Simulation summary

Formula; Symmetry; Case; Functional; Remark; Result
Si4O5N2-covered Si(001); -; "Si atom (bonded to 1 F at 1.60 Å, 1 O at 1.62 Å and 2 N at 1.70 to 1.77 Å; bonded to the added F; 4.1 Å into the amorphous Si4O5N2 from the interface) at a Si dangling bond (backed by two N and one O) with added F (charge 0; 4.1 Å into the amorphous Si4O5N2 from the interface) in a stack"; r2SCAN ΔSCF on HSE06 geometries; "atoms' shifts narrowly missed their lab check; one small model of the interface; the frozen core made Si's shifts 12% too large in test molecules"; XPS binding-energy shift of Si 2p from the same atom's defect-free value 1.03 eV
InGaZnO4 (amorphous, low density, 5.53 g/cm³); -; "In atom (with a share of the trapped electrons; neighbours O at 2.22, 2.28, 2.34, 2.40 and 2.43 Å; nearest metal In at 3.03 Å; 2.95 Å from the defect) at interstitial H (charge -1; as a hydroxyl; nearest metals In at 2.6 Å, In at 2.7 Å, In at 2.9 Å, Ga at 3.1 Å and In at 3.3 Å)"; HSE06 ΔSCF on r2SCAN geometries; "not checked against measurements; a learned potential made the glass; metals trap two of the electrons, and in HSE06 such forms are almost never as stable as charge +1; without the cell's charged background, about 0.2 eV higher per unit of positive charge"; core-electron binding energy shift ΔCEBE of In 3d from the In mean in the defect-free film -0.48 eV
the reaction cyclo[C(CH2CH3)CH2CH2CH2CH2]* → cyclo[C(CH2CH3)CH2CH2CH2CH]* + H* on Al/Co-terminated CoAl(110); -; -; r2SCAN+rVV10//rev-vdW-DF2; "not checked against measurements; the slab's lower magnetic state isn't used"; reaction energy for separately adsorbed reactants and products -1.11 eV
gas-phase dissociation BMeCl⁻ → BCl⁻ + CH3; -; -; ωB97M-V//ωB97X-D3(BJ); not checked against measurements; reaction energy for dissociation at 0 K 3.52 eV
fcc Cu(111) / 7 atomic planes of Ta-terminated rock-salt TaN(111) / 3 atomic planes of bcc Ta(110) / fcc Cu(111) junction; -; listed from the bottom up, matched at 19:13:14:19 surface cells, strained by up to 3.9%, each crystal's close-packed rows turned from the last one's by 10° then 16° then 7°, the two leads aligned; r2SCAN + Landauer transport; "this method missed its lab check on sharp joins of pure metals; an idealized interface"; "resistance-area product 3.34 fΩ m²; R̄ 78.8 %; Landauer–Büttiker conductance per unit area 0.2359 ×10¹⁵ S/m²"
alpha-aluminium oxide; -; S_O, total magnetic moment 1 μB for q = +1 and 0 μB for q = 0; HISS; "one charge is never the lowest (negative U); such values missed their lab check"; "vertical PL energy, conduction band electron captured by the defect at q = +1 5.82 eV; Franck-Condon photoionization energy for electron release from charge 0 8.42 eV; vertical transition energy for radiative hole capture, initial charge state 0 1.03 eV; optical ionization energy (vertical) for hole detrapping from charge +1 3.63 eV"
CH3CH(CH3)NCHCH3 adsorbed on Al/Ni-terminated NiAl(110); -; -; rev-vdW-DF2; this method missed its lab check on binding energies; "adsorption Gibbs free energy ΔG_ads(T, p) at T = 200 °C and p = 10 Pa, harmonic approximation 0.34 eV; adsorption Gibbs free energy ΔG_ads(T, p) at T = 300 °C and p = 10 Pa, harmonic approximation 0.60 eV; adsorption Gibbs free energy ΔG_ads(T, p) at T = 400 °C and p = 10 Pa, harmonic approximation 0.86 eV"
TaP; I41md; free-standing 0.92 nm diameter [110] nanowire, 20 atoms per repeat, as Ta10P10, 300 K, current along the wire; RPBE on rescaled r2SCAN geometries; not checked against measurements; "ballistic conductance Gb 3.26 G₀; specific ballistic conductance Gb/A 0.372 ×10¹⁵ S/m²; per-area ballistic conductance ratio (G/A)/(G/A)_bulk 6.97; conductivity relative to bulk at the same constant relaxation time 5.21"
bare 4H-SiC(11-20); -; etch step CH3F(g) → CH3 (on 1 Si) + F (on 1 Si) (CH3F breaking its C-F bond), A = 1.07 nm² per surface cell; r2SCAN+rVV10; -; "r(F-C) at the TS, bond broken 1.94 Å; lower limit of the imaginary vibrational frequency at the transition state 574 cm⁻¹"
dipolar dissociation (DD) channel e⁻ + InCl3(OH2) → Cl⁻ + [InCl2(OH2)]⁺ + e⁻ (gas phase); -; -; r2SCAN-D4//ωB97X-D3(BJ); not checked against measurements; thermochemical threshold Eth(0 K) 7.58 eV
copper (111) surface with adsorbed CH3; -; lateral cell area: 0.9 nm²; RPBE//rev-vdW-DF2; "at best metastable in rev-vdW-DF2; a forced packing, past saturation"; average chemisorption or physisorption energy per adsorbate at 11.1 per nm², negative if bound -0.41 eV
the intermediate in the aqueous oxidation of the Ge-Si bond of GeH2(SiH3)-SiH3 (a cluster model of SiGe) by HO2⁻; -; "3 further explicit waters, etchant at 1 mol/L, multistep oxidation; at this point: with the bond whole"; B3LYP-D4/C-PCM; -; Ge–Si_LG distance (LG: leaving group) 2.595 Å
Sb interstitial in hydrogenated amorphous silicon nitride (a-SiN:H, 20 at.% H); -; charge state 0, averaged over cells; r2SCAN; the glass is a bond-switching model; "Bader charge of antimony (Sb) at the beginning of the diffusion hop 0.34 e; M_tot at the migration IS 1 μB; dNN(Sb) in the initial state of migration 1.92 Å; host strain energy at the start of the migration path 3.81 eV"
gaseous PdCl; -; name: palladium monochloride; B2GP-PLYP-D3(BJ)//ωB97X-D3(BJ); not checked against measurements; "vertical ionization potential 9.88 eV; adiabatic IE 9.85 eV; E(neutral) − E(anion) with both at the neutral equilibrium geometry 2.12 eV; EA (adiabatic) 2.12 eV; E(neutral) − E(anion) at the anion's equilibrium geometry 2.17 eV"
the aqueous half-reaction [SnCl2(OH)2(H2O)2] + 2 e⁻ ⇌ [SnCl2(OH)2]²⁻ + 2 H2O; -; -; PBE0-D3(BJ)/SMD//B3LYP-D4 with no outer waters and a literature proton hydration energy; "the same calculation in ωB97M-V/SMD missed its lab check; the method's mean absolute error on like measurements is 0.38 V"; standard electrode potential vs SHE -0.15 V
amorphous In-Ga-Zn oxide (In:Ga:Zn = 5:1:3); -; "O atom (bonded to 3 In and 1 Zn; 3.23 Å from the defect) at an O vacancy (charge 0; the missing O was bonded to 2 In and 1 Zn; nearest metals In at 1.4 Å, In at 2.1 Å, Zn at 2.2 Å, In at 3.2 Å and Zn at 3.3 Å)"; r2SCAN; "such values missed their lab check; a learned potential made the glass"; "¹⁷O quadrupole coupling constant (C_Q) -2.19 MHz; quadrupole asymmetry parameter η 0.82"
Ru (ruthenium metal); P63/mmc; Cl–vacancy complex; r2SCAN; "not checked against measurements; the small cell strains the interstitial, raising its energy"; "log10 of the vacancy concentration per host atom required to trap 50% of the Cl at 100 °C -81.8; log10 of the vacancy concentration per host atom required to trap 50% of the Cl at 400 °C -45.7; log10 of the vacancy concentration per host atom required to trap 50% of the Cl at 800 °C -29.0"
RuSi (ruthenium monosilicide); Pm-3m; V_Ru; r2SCAN; this method missed its lab check on diffusion in compounds; "activation energy for migration 4.23 eV; Q (formation plus migration), stoichiometric crystal at 300 °C 4.69 eV"
the gas-phase dissociative ionization e⁻ + CI → C + I⁺ + 2 e⁻; -; -; r2SCAN-D4//ωB97X-D3(BJ); not checked against measurements; thermochemical threshold Eth(0 K) 13.27 eV
C49 HfSi2; Cmcm; -; LAK; not checked against measurements; "ballistic conductance per unit area across the (111) plane 0.387 ×10¹⁵ S/m²; ballistic conductance per area, mean over all planes 0.347 ×10¹⁵ S/m²"
Zr3O; R-3c; r2SCAN structure; r2SCAN + Boltzmann transport with a constant relaxation time; "this method missed its lab check on Hall coefficients for a constant mean free path; a component's sign depends on the scattering that is assumed; so anisotropic that a polycrystal's value can lie far from the mean"; "295 K ordinary Hall coeff. (low field, B along a, − for electrons, + for holes) -10.6 ×10⁻¹⁰ m³/C; normal Hall coefficient at 295 K in a weak magnetic field parallel to c (negative for n-type conduction) -7.41 ×10⁻¹⁰ m³/C; direction-averaged initial slope dρ_H/dB of the ordinary Hall resistivity at 295 K (negative if electron-like) -9.54 ×10⁻¹⁰ m³/C"
Si(111), with one H on each top Si atom; -; etch step (*Si)3Si• + CH3Cl(g) → (*Si)3SiCl + CH3(g) (the dangling bond taking Cl from CH3Cl), 1.15 nm² cell; transition-state theory on RPBE//r2SCAN+rVV10; "r2SCAN+rVV10 missed its lab check on barriers; semilocal DFT tends to lower or remove radicals' barriers"; "log base 10 of the number of barrier crossings per second per open site from the gas at 25 °C and 1 Torr -2.8; log base 10 of the number of barrier crossings per second per open site from the gas at 250 °C and 1 Torr -0.1; log base 10 of the number of barrier crossings per second per open site from the gas at 600 °C and 1 Torr 1.7"
gas-phase reaction TiCp(OiPr)3 → TiCp(OH)(OiPr)2 + propene; -; -; r2SCAN-D4//PBE0-D3(BJ); not checked against measurements; single-step enthalpy barrier at 298 K 224.5 kJ/mol
reactant complex of the gas-phase oxidative addition Rh(Me-amd)(CO) + HCl → RhH(Me-amd)Cl(CO); -; "singlet; Me-amd: N,N'-dimethylacetamidinate"; ωB97X-D3(BJ); -; "S − S(separated reactants) at 298 K and 1 bar -128.6 J/(mol K); sum of Hirshfeld atomic charges Σq over the fragment from reactant 1 -0.18 e"
bare W(110) surface; -; "reaction [C3H8N]* + Hf(NMe2)4 → NMe2* + [C3H8N]Hf(NMe2)3* (Hf(NMe2)4 = tetrakis(dimethylamido)hafnium) at a full inhibitor layer of trimethylamine (bound by NMe3 → C3H8N* + ½ H2; 3.4 per nm²), less one molecule per cell,, supercell area 1.48 nm², p_gas = 10 Pa"; transition-state theory on rev-vdW-DF2//r2SCAN+rVV10; "not checked against measurements; an unconfirmed saddle; with estimated vibrations"; lg(k/s⁻¹) for the reaction starting from the adsorbed state, 250 °C -9.1
additional Al atom in porous low-k organosilicate (SiCOH) containing two CH3 groups for every three Si; -; charge state +1, averaged over cells; PBEsol on r2SCAN geometries; "not checked against measurements; the glass is a bond-switching model"; barrier for 10 Å migration out of its deepest site 3.26 eV
single boron atom substituted into the niobium lattice 4.6 Å beneath the (110) face; -; -; rev-vdW-DF2; -; "height of B relative to the top atomic plane of the clean surface -4.43 Å; distance of B from the ideal lattice position 0.15 Å; nearest-neighbor B–Nb distance 2.60 Å; Bader charge of the boron atom -1.09 e; max. host atom displacement 0.15 Å"
MoSi2 (moly disilicide); I4/mmm; Ni_i; optB86b-vdW on r2SCAN geometries; "not checked against measurements; may not be converged with the cell's size"; solution energy of Ni relative to bulk Ni 1.56 eV
hydrolytic cleavage of the Si–H bond in SiHF2-H in liquid water; -; +3 explicit H2O, pure H2O, associative, not the lowest path found; ωB97M-V/C-PCM//B3LYP-D4; "this method missed its lab check; rough, as a constrained structure stands in for a saddle"; Δ‡G at 25 °C (greatest increase from the reactants or any preceding local minimum) 76.1 kJ/mol
AlB2-type VB2; P6/mmm; -; RPBE//rev-vdW-DF2; not checked against measurements; "Gibbs free energy of formation at 200 °C (harmonic approximation) -0.711 eV/atom; Gibbs free energy of formation at 300 °C (harmonic approximation) -0.708 eV/atom; Gibbs free energy of formation at 400 °C (harmonic approximation) -0.704 eV/atom"
amorphous In-Ga-Zn-O (In:Ga:Zn = 1:1:2); -; "O atom (bonded to 1 In and 2 Zn; 3.58 Å from the defect) at interstitial H (charge -1; as H on metal; nearest metals Ga at 1.6 Å, Zn at 1.9 Å, Zn at 2.3 Å, In at 3.0 Å and Zn at 3.2 Å)"; HSE06 on r2SCAN geometries; "such values missed their lab check; a learned potential made the glass; usually not the lowest form at this charge; includes a lasting rearrangement of the glass"; ¹⁷O quadrupole coupling constant (C_Q) 3.76 MHz
clean GaP(001)-2×4 with mixed dimers; -; reaction P2(g) → P2* (adsorption of a growth species), 2.36 nm² cell; r2SCAN+rVV10; a bond of the slab itself opens; change in the cell's outward dipole (with the molecule adsorbed, from the slab before adsorption) -0.33 e Å